Relaxed structures from a DFT study of interstitial Ru in Al2SbAs (P-4m2)

They can include metastable forms and reference structures, such as a clean host or a free molecule. Learned potentials proposed many of the starting structures, and made any amorphous part.

A periodic cell (Al24As12RuSb12, charge +2), relaxed in r2SCAN+rVV10:
49
Lattice="-4.1789 -8.3578 -5.9181 4.1789 -8.3578 5.9181 -8.3578 4.1789 5.9181" pbc="T T T"
As -2.094 -10.489 -2.944
As -6.309 -6.275 -2.928
Al -2.11 -12.582 -1.594
Al -6.271 -8.378 -1.584
Al -2.109 -8.41 -1.623
Al -2.111 -4.155 -1.647
Al -6.25 -4.145 -1.626
Sb -4.177 -12.528 0.031
Sb -8.344 -8.366 0.029
Sb -4.184 -8.353 0.006
Sb -8.373 -4.164 -0.019
Sb -4.181 -4.191 -0.016
Sb -0.029 -4.184 -0.028
Al -0.08 -14.635 1.627
Al -4.131 -10.437 1.618
Al 0.053 -10.419 1.595
Al -8.393 -6.27 1.615
Al -4.168 -6.263 1.586
Al -0.046 -6.273 1.582
Al -8.292 -2.091 1.622
Al -4.145 -2.096 1.57
Al 0.015 -2.119 1.616
As -2.042 -10.448 2.933
As 2.05 -6.266 2.944
As -6.273 -6.206 2.927
As -10.462 -2.106 2.864
As 2.101 -10.413 2.975
As -2.106 -6.272 2.979
As -6.224 -2.083 2.96
As -2.076 -2.086 2.955
As -6.248 -10.42 3.069
Al -6.258 -12.614 4.275
Al -2.067 -8.385 4.296
Al -6.278 -8.254 4.281
Al 2.08 -8.31 4.315
Al -6.248 -4.152 4.338
Al -2.07 -4.174 4.321
Al -6.262 -0.017 4.348
Sb -8.316 -12.533 5.907
Ru -6.257 -10.449 5.934
Sb -8.331 -8.377 5.918
Sb -4.211 -8.361 5.891
Sb 0.004 -8.361 5.919
Sb -8.367 -4.174 5.881
Sb -4.15 -4.169 5.94
Al -4.204 -6.263 7.531
Al -0.008 -6.277 7.499
Al -4.204 -2.09 7.57
As -2.094 -6.317 8.857

A periodic cell (Al24As12RuSb12, charge +4), relaxed in r2SCAN+rVV10:
49
Lattice="-4.1789 -8.3578 -5.9181 4.1789 -8.3578 5.9181 -8.3578 4.1789 5.9181" pbc="T T T"
As -2.131 -10.414 -3.019
Ru -4.199 -8.358 -3.019
As -6.199 -6.301 -2.955
As -2.141 -6.295 -3.02
Al -2.141 -4.162 -1.655
Al -2.145 -12.534 -1.64
Al -2.05 -8.371 -1.576
Al -6.167 -4.152 -1.591
Al -6.337 -8.361 -1.51
Sb -8.284 -4.189 -0.057
Sb -4.138 -12.579 0.023
Sb -4.175 -8.384 -0.017
Sb -4.119 -4.146 0.03
Al -0.02 -14.462 1.543
Al -0.005 -2.215 1.533
Al -4.162 -10.514 1.604
Al -8.338 -6.224 1.572
Al -4.165 -6.243 1.567
Al -8.337 -2.124 1.56
Al -4.159 -2.041 1.607
Al 0.023 -10.411 1.652
Al -0.003 -6.293 1.662
As -6.259 -10.453 2.94
As -2.071 -10.444 2.944
As -6.251 -6.273 2.909
As -6.254 -2.094 2.923
As -2.098 -6.294 2.958
As -2.016 -2.058 2.952
Al -6.19 -12.539 4.317
Al -6.205 -8.353 4.264
Al -2.103 -8.377 4.325
Al 2.051 -8.341 4.327
Al -6.188 -4.186 4.257
Al -2.021 -4.219 4.337
Al -6.236 -0.009 4.267
Sb -8.343 -8.238 5.773
Sb -8.289 -4.165 5.834
Sb -8.361 -0.097 5.791
Sb -8.338 -12.489 5.91
Sb -4.188 -8.357 5.926
Sb -0.011 -8.357 5.907
Sb -4.137 -4.166 5.873
Sb -4.242 -0.009 5.96
Al -4.136 -6.256 7.496
Al 0.019 -6.316 7.538
Al -4.167 -2.119 7.519
As -2.068 -6.262 8.875
As -6.22 -6.233 8.856
As -6.247 -2.093 8.868

A periodic cell (Al24As12RuSb12, charge +4, atomic moments summing to 1.5 μB), relaxed in r2SCAN+rVV10:
49
Lattice="-4.1789 -8.3578 -5.9181 4.1789 -8.3578 5.9181 -8.3578 4.1789 5.9181" pbc="T T T"
As -6.304 -6.289 -2.964
As -2.089 -10.495 -2.828
As -2.063 -6.166 -2.847
Al -6.218 -4.178 -1.698
Al -6.318 -8.343 -1.577
Al -2.058 -12.717 -1.475
Al -2.093 -8.331 -1.411
Al -2.141 -4.008 -1.426
Sb -12.311 -4.185 -0.054
Sb -8.571 -4.182 -0.062
Sb -4.239 -8.323 0.009
Sb -4.292 -4.189 0.068
Sb 0.012 -4.124 0.063
Al -4.136 -10.432 1.533
Al 0.016 -10.481 1.627
Al -4.196 -6.286 1.644
Al -4.208 -2.067 1.617
Al 0.015 -14.634 1.714
Al -8.373 -6.264 1.671
Al -0.011 -6.259 1.656
Al -8.36 -2.083 1.655
Al -0.029 -2.056 1.739
Ru -10.461 -4.161 1.84
As -6.264 -10.388 2.812
As -2.091 -10.448 2.945
As -6.288 -6.26 2.979
As -2.093 -6.27 2.972
As -6.292 -2.094 2.975
As -2.135 -2.058 2.988
Al -6.271 -12.547 3.91
Al 2.061 -8.378 4.189
Al -6.245 -8.385 4.259
Al -2.021 -8.367 4.29
Al -6.273 -4.18 4.316
Al -2.095 -4.178 4.293
Al -6.33 0.016 4.278
Sb -4.149 -8.439 5.844
Sb -8.271 -8.41 5.93
Sb 0.097 -8.38 5.895
Sb -4.18 -4.185 5.873
Sb -0.017 -4.162 5.886
Sb -4.26 0.08 5.882
Sb -8.314 -4.177 5.967
Al -4.172 -6.317 7.405
Al 0.034 -6.275 7.429
Al -4.173 -2.06 7.407
As -2.086 -6.352 8.726
As -6.205 -6.302 8.841
As -6.199 -2.098 8.832

A periodic cell (Al24As12RuSb12), relaxed in r2SCAN+rVV10 with forces of up to 0.23 eV/Å left:
49
Lattice="-4.1789 -8.3578 -5.9181 4.1789 -8.3578 5.9181 -8.3578 4.1789 5.9181" pbc="T T T"
Al -3.963 -6.251 -4.167
As -6.215 -6.249 -2.988
As -2.049 -10.431 -2.868
As -2.046 -6.233 -2.608
Al -2.003 -12.594 -1.602
Al -6.278 -8.328 -1.621
Al -6.302 -4.155 -1.618
Al -2.046 -8.393 -1.441
Al -2.088 -4.104 -1.393
Sb -4.209 -8.342 0.002
Sb -12.444 -4.131 0.034
Sb -8.439 -4.123 -0.043
Sb -4.262 -4.152 0.062
Sb 0.047 -4.133 0.109
Al -4.126 -10.476 1.484
Al -4.21 -6.271 1.609
Al 0.008 -6.276 1.635
Al -8.423 -6.233 1.565
Al -4.232 -2.057 1.624
Al 0.103 -10.493 1.655
Al -8.555 -2.071 1.692
Al 0.06 -2.034 1.683
As -6.288 -10.488 2.668
As -2.069 -10.469 2.904
As -6.329 -6.306 2.918
As -6.364 -2.073 2.935
As -2.106 -6.295 2.961
As -2.1 -2.066 2.952
As 2.148 -10.451 3.059
Al -6.296 -12.437 4.174
Al -6.294 -8.505 4.153
Al -2.105 -8.411 4.304
Al -6.309 -4.201 4.258
Al -2.071 -4.184 4.286
Al -6.329 0.028 4.282
Al 2.147 -8.308 4.358
Sb -4.204 -4.241 5.825
Sb -4.223 0.053 5.845
Ru -6.267 -10.449 5.895
Sb -8.263 -8.406 5.938
Sb -4.264 -8.399 5.853
Sb 0.003 -8.361 5.901
Sb 0.049 -4.219 5.851
Sb -8.285 -4.212 6.001
Al -4.231 -2.104 7.34
Al -4.218 -6.303 7.487
Al 0.019 -6.272 7.498
As -2.11 -6.253 8.824
As -6.214 -2.105 8.845

A periodic cell (Al24As12RuSb12, atomic moments summing to 1.7 μB), relaxed in r2SCAN+rVV10:
49
Lattice="-4.1789 -8.3578 -5.9181 4.1789 -8.3578 5.9181 -8.3578 4.1789 5.9181" pbc="T T T"
As -6.261 -6.27 -2.964
As -2.092 -10.458 -2.949
As -2.085 -6.274 -2.939
Al -2.091 -12.558 -1.605
Al -6.27 -8.356 -1.6
Al -2.09 -8.378 -1.592
Al -6.257 -4.17 -1.617
Al -2.092 -4.171 -1.594
Sb -4.174 -12.536 0.001
Sb -0.009 -12.53 0.003
Sb -4.183 -8.356 0.001
Sb -8.359 -8.347 -0.004
Sb -8.336 -4.187 -0.005
Sb -4.183 -4.177 0.003
Sb -0.001 -4.179 0.001
Sb -0.007 -0.027 0
Al 0.011 -14.637 1.599
Al -4.162 -10.446 1.59
Al 0.023 -10.448 1.602
Al -8.371 -6.267 1.603
Al -4.183 -6.268 1.593
Al -0.01 -6.273 1.585
Al -8.358 -2.082 1.593
Al -4.183 -2.086 1.59
Al 0.001 -2.102 1.61
As -6.266 -10.444 2.941
As -2.077 -10.445 2.949
As 2.083 -6.274 2.948
As -6.271 -6.272 2.962
As -2.091 -6.265 2.957
As -6.271 -2.087 2.96
As -2.094 -2.09 2.963
Al -6.266 -12.534 4.314
Al -6.262 -8.361 4.317
Al -2.079 -8.361 4.306
Al 2.087 -8.348 4.317
Al -6.271 -4.179 4.317
Al -2.086 -4.178 4.321
Al -6.271 0.005 4.32
Ru -6.264 -10.446 5.923
Sb 0.002 -8.355 5.915
Sb -4.158 -8.33 5.916
Sb -8.356 -4.189 5.919
Sb -4.179 -4.173 5.913
Al -4.182 -6.253 7.521
Al 0.002 -6.267 7.51
Al -4.191 -2.082 7.504
As -6.259 -6.267 8.887
As -2.085 -6.263 8.878

A periodic cell (Al24As12RuSb12, charge -2), relaxed in r2SCAN+rVV10:
49
Lattice="-4.1789 -8.3578 -5.9181 4.1789 -8.3578 5.9181 -8.3578 4.1789 5.9181" pbc="T T T"
Sb -4.15 -8.35 -5.813
Al -4.38 -6.301 -4.068
Ru -3.648 -8.351 -3.032
As -6.628 -6.108 -3.046
As -2.007 -6.232 -2.837
Al -5.951 -8.376 -2.148
Al -6.445 -4.131 -1.653
Al -2.014 -12.515 -1.557
Al -1.777 -8.388 -1.505
Al -2.028 -4.188 -1.479
Sb -8.072 -8.361 -0.175
Sb -4.088 -8.372 -0.17
Sb -4.294 -4.207 -0.124
Sb 0.026 -12.623 0.126
Sb -8.408 -4.147 0.074
Sb 0.085 -4.099 0.138
Al -4.227 -10.426 1.46
Al -8.28 -6.348 1.537
Al -4.181 -6.306 1.456
Al -4.408 -2.151 1.495
Al 0.01 -10.5 1.674
Al 0.078 -6.241 1.653
Al -8.409 -2.052 1.658
Al -0.155 -2.063 1.84
As -2.411 -2.268 2.842
As -6.252 -10.43 2.943
As -2.17 -10.425 2.895
As -6.2 -6.297 2.937
As -2.113 -6.3 2.868
As -10.267 -6.31 2.982
As -6.339 -2.068 3.007
As 2.057 -10.444 3.09
Al -2.152 -8.349 4.25
Al -2.212 -4.237 4.238
Al -6.281 -8.365 4.35
Al -6.192 -4.199 4.3
Al -6.305 -12.505 4.361
Al 2.105 -8.333 4.448
Al -6.185 0.027 4.406
Sb -0.078 -4.146 5.765
Sb -4.184 -8.345 5.933
Sb -0.101 -8.343 5.896
Sb -4.168 -4.202 5.98
Sb -8.16 -4.206 6.051
Al -0.255 -6.183 7.409
Al -4.15 -2.013 7.46
Al -4.282 -6.279 7.579
As -2.205 -6.251 8.92
As -6.194 -2.087 8.937

A periodic cell (Al24As12RuSb12, charge -1, atomic moments summing to 0.9 μB), relaxed in r2SCAN+rVV10:
49
Lattice="-4.1789 -8.3578 -5.9181 4.1789 -8.3578 5.9181 -8.3578 4.1789 5.9181" pbc="T T T"
Ru -4.01 -8.076 -2.968
As -6.253 -6.324 -3.024
Al -6.157 -8.625 -1.862
Al -6.286 -4.27 -1.667
Al -2.097 -12.48 -1.616
Al -1.962 -8.32 -1.573
Al -2.026 -4.125 -1.52
Sb -8.217 -8.369 -0.098
Sb -4.165 -8.405 -0.066
Sb -4.215 -4.244 -0.068
Sb -8.334 -4.173 -0.003
Sb 0.029 -3.994 0.137
Al 0.039 -14.432 1.54
Al -4.189 -10.494 1.524
Al -8.352 -6.297 1.548
Al -4.194 -6.321 1.529
Al 0.019 -10.378 1.635
Al 0.018 -6.17 1.619
Al -4.355 -2.201 1.556
Al -8.379 -2.081 1.597
Al -0.226 -1.908 1.847
As -2.109 -10.514 2.927
As -6.252 -10.443 2.95
As -2.11 -6.393 2.919
As -6.256 -6.26 2.931
As -10.422 -6.219 2.949
As 2.093 -10.413 3.024
As -2.378 -2.423 2.951
As -6.344 -2.076 3.003
As -10.39 -1.983 2.995
Al -6.255 -12.531 4.341
Al -2.101 -8.446 4.295
Al -6.236 -8.338 4.29
Al -6.25 -4.187 4.321
Al 2.102 -8.314 4.379
Al -2.186 -4.394 4.351
Al -6.261 0.024 4.395
Sb -4.171 -8.352 5.918
Sb -0.028 -8.425 5.927
Sb -8.336 -8.212 5.87
Sb -0.033 -4.24 5.872
Sb -8.33 -12.44 5.953
Sb -4.21 -4.217 5.987
Sb -8.293 -4.099 5.972
Al -0.004 -6.319 7.498
Al -4.164 -2.053 7.489
Al -4.198 -6.29 7.568
As -2.087 -6.271 8.898
As -6.243 -2.056 8.896

A periodic cell (Al24As12RuSb12, charge +1, atomic moments summing to 0.9 μB), relaxed in r2SCAN+rVV10:
49
Lattice="-4.1789 -8.3578 -5.9181 4.1789 -8.3578 5.9181 -8.3578 4.1789 5.9181" pbc="T T T"
As -6.28 -6.263 -2.953
As -2.076 -10.459 -2.909
As -2.083 -6.266 -2.873
Al -2.063 -12.583 -1.599
Al -6.274 -8.356 -1.598
Al -6.272 -4.149 -1.619
Al -2.082 -8.389 -1.547
Al -2.096 -4.15 -1.542
Sb -4.156 -12.545 -0.013
Sb -4.192 -8.35 0.002
Sb -12.48 -4.161 0.009
Sb -8.399 -4.154 -0.029
Sb -4.209 -4.176 0.016
Sb 0.004 -4.161 0.034
Al -4.143 -10.451 1.558
Al 0.068 -10.448 1.624
Al -8.405 -6.254 1.596
Al -4.185 -6.269 1.593
Al -0.015 -6.272 1.609
Al -8.386 -2.084 1.646
Al -4.182 -2.083 1.593
Al 0.031 -2.081 1.647
Al 0.025 -14.622 1.675
As -6.266 -10.453 2.891
As -2.063 -10.457 2.92
As -6.294 -6.251 2.927
As 2.119 -10.436 3.011
As -2.104 -6.28 2.968
As -6.278 -2.082 2.957
As -2.089 -2.079 2.956
Al -6.275 -12.545 4.235
Al -6.281 -8.359 4.231
Al -2.084 -8.393 4.295
Al 2.11 -8.315 4.33
Al -6.273 -4.177 4.308
Al -2.069 -4.18 4.306
Al -6.29 0.004 4.32
Ru -6.26 -10.445 5.931
Sb -8.307 -8.379 5.927
Sb -4.223 -8.373 5.877
Sb 0.003 -8.364 5.908
Sb -8.334 -4.187 5.936
Sb -4.17 -4.198 5.889
Sb -4.191 0.022 5.901
Al -4.212 -6.277 7.51
Al -0.001 -6.274 7.493
Al -4.203 -2.093 7.468
As -2.101 -6.291 8.841
As -6.26 -2.095 8.857

A periodic cell (Al24As12RuSb12, charge +3, atomic moments summing to 0.6 μB), relaxed in r2SCAN+rVV10:
49
Lattice="-4.1789 -8.3578 -5.9181 4.1789 -8.3578 5.9181 -8.3578 4.1789 5.9181" pbc="T T T"
As -2.132 -10.407 -3.014
Ru -4.187 -8.359 -3.005
As -6.199 -6.305 -2.958
As -2.139 -6.299 -3.025
Al -2.143 -12.529 -1.633
Al -2.039 -8.362 -1.561
Al -6.167 -4.155 -1.595
Al -2.132 -4.172 -1.646
Al -6.332 -8.358 -1.508
Sb -8.285 -4.187 -0.059
Sb -4.142 -12.577 0.026
Sb -4.175 -8.38 -0.008
Sb -4.122 -4.149 0.028
Al -0.014 -14.489 1.523
Al -0.003 -2.194 1.517
Al -4.167 -10.509 1.595
Al 0.022 -10.416 1.626
Al -0.003 -6.284 1.641
Al -8.336 -6.222 1.569
Al -4.17 -6.241 1.566
Al -8.328 -2.123 1.553
Al -4.153 -2.042 1.597
As -6.261 -10.448 2.943
As -2.071 -10.444 2.938
As -6.254 -6.269 2.923
As -6.248 -2.096 2.931
As -2.096 -6.288 2.954
As -2.014 -2.054 2.958
Al -6.185 -12.541 4.302
Al -6.217 -8.353 4.27
Al -2.107 -8.376 4.325
Al 2.05 -8.351 4.325
Al -6.196 -4.181 4.266
Al -2.025 -4.213 4.34
Al -6.242 -0.009 4.268
Sb -8.351 -8.256 5.797
Sb -8.362 -0.081 5.813
Sb -8.33 -12.499 5.9
Sb -4.192 -8.358 5.928
Sb -0.015 -8.361 5.903
Sb -8.286 -4.165 5.866
Sb -4.14 -4.167 5.882
Sb -4.238 -0.003 5.958
Al -4.138 -6.258 7.487
Al 0.019 -6.319 7.523
Al -4.17 -2.115 7.512
As -2.067 -6.267 8.873
As -6.226 -6.248 8.855
As -6.253 -2.092 8.87

A periodic cell (Al24As12RuSb12, charge +3, atomic moments summing to 2.2 μB), relaxed in r2SCAN+rVV10:
49
Lattice="-4.1789 -8.3578 -5.9181 4.1789 -8.3578 5.9181 -8.3578 4.1789 5.9181" pbc="T T T"
As -6.288 -6.289 -2.962
As -2.057 -10.531 -2.853
Al -6.301 -8.35 -1.581
Al -6.233 -4.184 -1.649
Al -2.08 -12.724 -1.492
Al -2.092 -8.338 -1.473
Al -2.115 -4.009 -1.456
Sb -8.473 -4.173 -0.056
Sb -4.214 -8.332 -0.001
Sb -4.244 -4.182 0.041
Sb 0.025 -4.119 0.043
Al -4.149 -10.435 1.548
Al -0.001 -10.484 1.626
Al -8.358 -6.267 1.64
Al -4.187 -6.274 1.621
Al -0.019 -6.255 1.636
Al -8.336 -2.073 1.624
Al -4.193 -2.071 1.606
Al 0.025 -14.659 1.71
Al 0.006 -2.042 1.725
Ru -10.534 -4.168 1.835
As -6.264 -10.404 2.848
As -2.099 -10.457 2.95
As -6.28 -6.256 2.967
As -2.099 -6.271 2.963
As -6.276 -2.091 2.973
As -2.112 -2.063 2.975
As -10.39 -1.964 3.03
Al -6.247 -12.531 4.049
Al -6.256 -8.376 4.265
Al -2.058 -8.368 4.293
Al 2.041 -8.383 4.259
Al -6.267 -4.178 4.313
Al -2.097 -4.178 4.292
Al -6.299 0.021 4.282
Sb -8.244 -12.536 5.804
Sb -8.296 -8.419 5.922
Sb -4.171 -8.402 5.856
Sb 0.026 -8.379 5.896
Sb -8.328 -4.183 5.943
Sb -4.18 -4.18 5.883
Sb -0.024 -4.17 5.896
Sb -4.232 0.049 5.89
Al -4.166 -6.297 7.436
Al -4.178 -2.072 7.442
Al 0.024 -6.284 7.452
As -6.228 -6.282 8.832
As -2.082 -6.312 8.775
As -6.235 -2.122 8.835

A periodic cell (Al24As12RuSb12, charge -1, atomic moments summing to 0.9 μB), relaxed in r2SCAN+rVV10:
49
Lattice="-4.1789 -8.3578 -5.9181 4.1789 -8.3578 5.9181 -8.3578 4.1789 5.9181" pbc="T T T"
As -6.113 -6.263 -3.056
As -2.072 -10.421 -2.886
As -2.058 -6.259 -2.521
Al -2.04 -12.562 -1.581
Al -6.265 -8.305 -1.635
Al -6.27 -4.203 -1.643
Al -2.06 -8.429 -1.398
Al -2.064 -4.099 -1.383
Sb -8.394 -4.141 -0.071
Sb -4.229 -8.374 0.047
Sb -12.483 -4.198 0.01
Sb -4.241 -4.136 0.054
Sb 0.071 -4.145 0.114
Al -8.432 -6.215 1.54
Al 0.425 -14.646 1.624
Al -4.171 -10.476 1.597
Al -4.191 -6.255 1.594
Al 0.007 -6.285 1.634
Al -8.767 -2.063 1.59
Al -4.283 -2.056 1.641
Al 0.084 -10.523 1.655
Al 0.015 -2.045 1.681
As -6.298 -10.479 2.854
As -2.066 -10.46 2.942
As -6.32 -6.236 2.891
As -6.453 -2.072 2.879
As -2.101 -6.274 2.966
As -2.136 -2.07 2.966
Al -6.296 -12.596 4.211
Al -6.277 -8.332 4.191
Al -2.095 -8.38 4.32
Al 2.136 -8.355 4.348
Al -2.094 -4.171 4.316
Al -6.314 -4.144 4.259
Al -6.315 -0.016 4.27
Ru -6.259 -10.449 5.588
Sb -8.292 -8.388 5.916
Sb -4.223 -8.354 5.857
Sb 0.012 -8.367 5.902
Sb -4.215 -4.181 5.864
Sb 0.019 -4.186 5.894
Sb -4.207 0.037 5.858
Sb -8.282 -4.235 6.018
Al -4.206 -2.075 7.441
Al -4.193 -6.285 7.47
Al 0.087 -6.276 7.496
As -2.068 -6.305 8.793
As -6.203 -6.301 8.948
As -6.241 -2.101 8.885

A periodic cell (Al24As12RuSb12, charge -1, atomic moments summing to 0.9 μB), relaxed in r2SCAN+rVV10 with forces of up to 0.23 eV/Å left:
49
Lattice="-4.1789 -8.3578 -5.9181 4.1789 -8.3578 5.9181 -8.3578 4.1789 5.9181" pbc="T T T"
As -6.266 -6.236 -3.033
As -2.127 -10.46 -2.932
Al -6.273 -4.124 -1.702
Al -2.093 -12.557 -1.594
Al -2.097 -8.371 -1.562
Al -6.295 -8.276 -1.635
Al -2.014 -4.245 -1.576
Sb -4.205 -4.128 -0.108
Sb -0.013 -8.461 0.046
Sb -4.218 -8.29 -0.006
Sb -8.32 -4.193 -0.034
Sb 0.009 -4.396 0.112
Al 0.085 -10.686 1.516
Al -4.154 -10.413 1.549
Al -4.348 -6.151 1.53
Al -8.329 -2.081 1.529
Al -4.219 -2.072 1.532
Al 0.041 -14.742 1.586
Al -8.422 -6.261 1.595
Al -0.019 -2.214 1.593
Al -0.205 -6.488 1.867
As -6.241 -10.462 2.919
As -2.049 -10.438 2.856
As -2.372 -5.942 2.943
As -10.401 -2.134 2.941
As -2.134 -1.978 2.912
Ru 0.119 -8.725 2.957
As -6.353 -6.257 2.971
As 2.086 -6.293 3.009
As -6.276 -2.109 2.952
Al -1.998 -8.115 4.037
Al -6.217 -12.566 4.27
Al -6.189 -8.383 4.284
Al 2.208 -8.424 4.318
Al -2.195 -3.974 4.345
Al -6.303 -0.034 4.347
Al -6.291 -4.179 4.359
Sb -8.297 -8.531 5.843
Sb -4.026 -8.369 5.793
Sb 0.017 -8.367 5.832
Sb -0.038 -4.139 5.868
Sb -4.187 0.009 5.913
Sb -8.271 4.049 5.917
Sb -4.221 -4.142 5.984
Al 0.011 -6.267 7.411
Al -4.11 -6.322 7.457
Al -4.212 -2.055 7.554
As -2.039 -6.318 8.85
As -6.142 -6.396 8.857

A periodic cell (Al24As12RuSb12, atomic moments summing to 1.7 μB), relaxed in r2SCAN+rVV10 with forces of up to 0.18 eV/Å left:
49
Lattice="-4.1789 -8.3578 -5.9181 4.1789 -8.3578 5.9181 -8.3578 4.1789 5.9181" pbc="T T T"
As -6.214 -6.258 -2.924
Al -2.04 -12.536 -1.584
Al -6.21 -8.356 -1.579
Al -2.041 -8.355 -1.58
Al -6.223 -4.155 -1.583
Al -2.038 -4.172 -1.583
Sb -4.115 -12.514 0.033
Sb -8.305 -8.363 0.015
Sb -4.125 -8.361 0.022
Sb -12.483 -4.169 0.02
Sb -8.305 -4.172 0.027
Sb -4.131 -4.164 0.014
Al 0.043 -14.618 1.614
Al -4.132 -10.435 1.63
Al 0.05 -10.437 1.613
Al -8.315 -6.272 1.605
Al -4.138 -6.26 1.597
Al 0.068 -6.263 1.608
Al -8.305 -2.091 1.633
Al -4.134 -2.091 1.631
Al 0.048 -2.079 1.613
As -2.036 -6.252 2.95
As -6.211 -10.44 2.993
As -2.035 -10.418 2.985
As -10.396 -6.267 2.98
As -6.218 -6.27 2.964
As -10.402 -2.087 2.981
As -6.218 -2.099 2.989
As -2.035 -2.088 2.986
Al -6.214 -12.527 4.342
Al -6.217 -8.341 4.337
Al -2.034 -8.328 4.346
Al 2.148 -8.338 4.328
Al -6.215 -4.199 4.33
Al -2.031 -4.183 4.344
Al -6.225 -0.018 4.344
Sb -4.137 -8.377 5.943
Sb 0.07 -8.364 5.948
Sb -8.305 -8.35 5.936
Sb -8.302 -4.172 5.933
Sb -4.137 -4.163 5.943
Sb -8.313 0.007 5.943
Ru -2.04 -6.268 6.02
Al -4.13 -6.272 7.543
Al -4.107 -2.084 7.542
Al 0.062 -6.267 7.552
As -6.213 -6.259 8.895
As -2.04 -6.273 8.927
As -6.208 -2.08 8.889

A periodic cell (Al24As12RuSb12, charge -1, atomic moments summing to 0.9 μB), relaxed in r2SCAN+rVV10 with forces of up to 0.12 eV/Å left:
49
Lattice="-4.1789 -8.3578 -5.9181 4.1789 -8.3578 5.9181 -8.3578 4.1789 5.9181" pbc="T T T"
As -2.25 -6.241 -3.057
As -6.211 -6.242 -2.533
Al -2.064 -12.508 -1.749
Al -2.107 -8.315 -1.678
Al -2.109 -4.185 -1.669
Al -6.214 -8.414 -1.415
Al -6.217 -4.079 -1.401
Sb -4.084 -12.548 -0.021
Sb -8.396 -4.117 0.036
Sb -4.077 -8.395 0.081
Sb -4.081 -4.126 0.093
Al 0.015 -10.448 1.533
Al 0.001 -6.234 1.5
Al -0.049 -2.019 1.524
Al -0.387 -14.581 1.574
Al -4.067 -10.505 1.636
Al -4.142 -6.265 1.614
Al -8.344 -6.237 1.575
Al -8.439 -2.038 1.623
Al -4.138 -2.025 1.659
As -6.219 -10.443 2.921
As -6.251 -6.257 2.945
As -2.031 -6.265 2.946
As -10.473 -6.227 2.871
As -6.289 -2.054 2.946
As -1.995 -10.461 3.01
As -2.049 -2.047 3.014
Al 2.089 -8.408 4.196
Al -6.245 -12.543 4.256
Al -6.247 -8.362 4.3
Al -2.016 -8.338 4.331
Al -6.247 -4.154 4.296
Al -2.008 -4.189 4.317
Al -6.241 0.069 4.262
Ru 2.121 -6.242 5.573
Sb -8.37 -8.34 5.841
Sb -8.369 -4.164 5.848
Sb -8.359 0.06 5.838
Sb 0.081 -8.354 5.91
Sb -4.142 -8.349 5.882
Sb -4.131 -4.174 5.87
Sb -4.207 0.001 5.946
Al -4.065 -6.261 7.478
Al 0.456 -6.264 7.526
Al -4.141 -2.107 7.49
As -6.269 -2.122 8.748
As -6.22 -6.296 8.775
As -1.908 -6.244 8.762
Sb -4.188 -4.123 11.749

A periodic cell (Al48As24RuSb24, charge +2), relaxed in r2SCAN+rVV10:
97
Lattice="0 8.3578 11.8363 8.3578 -12.5367 0 8.3578 12.5367 0" pbc="T T T"
Sb 8.382 -8.369 0.003
Ru 2.098 2.091 0.007
Sb 4.168 4.17 0.003
Sb 8.355 4.198 0.008
Sb 12.55 4.198 0.011
Al 8.278 -10.448 1.619
Al 8.384 -6.253 1.633
Al 4.166 -2.095 1.629
Al 8.363 -2.107 1.589
Al 12.543 -2.107 1.59
Al 4.266 2.087 1.616
Al 8.376 2.089 1.585
Al 12.523 2.089 1.586
Al 4.162 6.285 1.633
Al 8.359 6.295 1.601
Al 12.546 6.296 1.601
Al 8.382 10.443 1.626
As 2.091 2.094 2.844
As 6.281 -6.262 2.962
As 10.451 -6.231 2.985
As 6.275 -2.08 2.951
As 10.452 -2.079 2.95
As 6.308 2.083 2.985
As 10.449 2.086 2.961
As 14.591 2.084 2.984
As 6.264 6.273 2.961
As 10.452 6.26 2.953
As 10.452 10.421 2.974
As 6.273 10.457 2.951
Al 6.281 -4.164 4.324
Al 10.453 -4.136 4.344
Al 2.096 -0.02 4.277
Al 6.286 -0.02 4.344
Al 10.454 -0.001 4.322
Al 14.616 -0.019 4.343
Al 2.092 4.206 4.286
Al 6.277 4.193 4.327
Al 10.449 4.178 4.319
Al 14.622 4.193 4.326
Al 10.452 8.325 4.333
Al 6.266 8.372 4.323
Sb 8.369 -4.161 5.937
Sb 4.171 0.025 5.893
Sb 8.382 -0.005 5.94
Sb 12.525 -0.011 5.942
Sb 0.01 4.163 5.892
Sb 4.174 4.163 5.894
Sb 8.363 4.189 5.914
Sb 12.537 4.188 5.914
Sb 8.358 8.348 5.909
Sb 12.548 8.345 5.908
Sb 4.18 8.377 5.938
Sb 8.377 12.562 5.888
Al 8.353 -6.277 7.488
Al 4.179 2.092 7.516
Al 8.348 2.102 7.5
Al 12.557 2.099 7.501
Al 4.191 6.26 7.488
Al 8.361 6.271 7.516
Al 12.542 6.27 7.516
Al 8.405 10.457 7.471
Al 12.506 10.454 7.473
Al 8.367 14.629 7.512
Al 8.336 -2.083 7.554
Al 4.213 10.452 7.557
As 6.235 -2.079 8.85
As 10.452 2.132 8.847
As 2.092 6.232 8.841
As 6.317 10.457 8.847
As 6.274 2.088 8.879
As 6.263 6.27 8.873
As 10.451 6.274 8.872
As 14.639 6.27 8.874
As 10.454 10.457 8.876
As 6.273 14.624 8.878
As 10.45 14.63 8.874
As 10.451 -2.084 8.993
Al 6.256 -0.017 10.212
Al 10.453 0.095 10.215
Al 2.094 4.167 10.246
Al 6.269 4.181 10.236
Al 10.45 4.201 10.243
Al 14.633 4.181 10.236
Al 2.093 8.27 10.211
Al 6.289 8.384 10.196
Al 10.45 8.36 10.225
Al 14.613 8.384 10.198
Al 6.291 12.518 10.209
Al 10.453 12.547 10.236
Sb 4.187 4.205 11.83
Sb 8.358 4.156 11.826
Sb 12.544 4.157 11.824
Sb 8.353 8.348 11.832
Sb 12.547 8.347 11.832
Sb 0.019 8.376 11.829
Sb 4.169 8.371 11.828
Sb 8.359 16.74 11.83
